1. vertical WSSe/TeO₂ heterostructure of monolayers: HSE06 with r²SCAN's spin-orbit shift theoretical Eg(bottom layer) 3.665 eV, theoretical Eg(top layer) 1.904 eV